Crystal & Space group & Case & Theory & Remark & Result \\
\hline
zinc-blende GaP & F-43m & N on P's site next to S on P's site, charge +1 & r2SCAN & such values missed their lab check, which had only other elements; one k-point can split like atoms by about 0.3 eV & defect-induced change in the 2p binding energy of one gallium atom 1.3 Å from the center of the defect (initial-state model, relative to the perfect crystal) 1.16 eV; initial-state Ga 2p core-level binding-energy shift relative to the perfect crystal, averaged over 2 atoms 2.8 Å from the defect center 0.70 eV; initial-state Ga 2p core-level binding-energy shift relative to the perfect crystal, averaged over 2 atoms 3.1 Å from the defect center 0.69 eV; initial-state P 2p core-level binding-energy shift relative to the perfect crystal, averaged over 2 atoms 3.2 Å from the defect center 0.33 eV; initial-state P 2p core-level binding-energy shift relative to the perfect crystal, averaged over 2 atoms 3.3 Å from the defect center 0.35 eV; defect-induced change in the 2p binding energy of one gallium atom 3.8 Å from the center of the defect (initial-state model, relative to the perfect crystal) 0.68 eV \\
beta-Ga2O3 & C2/m & Ca on Ga's site next to interstitial Ga, charge +2, on the Ga site with 4 O at 1.84 to 1.87 Å and the Ga site with 6 O at 1.94 to 2.07 Å & r2SCAN & such values missed their lab check, which had only other elements & defect-induced change in the 2p binding energy of one gallium atom 1.1 Å from the center of the defect (initial-state model, relative to the perfect crystal) 1.40 eV; defect-induced change in the 2p binding energy of one gallium atom 2.0 Å from the center of the defect (initial-state model, relative to the perfect crystal) 1.20 eV; defect-induced change in the 2p binding energy of one gallium atom 4.2 Å from the center of the defect (initial-state model, relative to the perfect crystal) 1.20 eV \\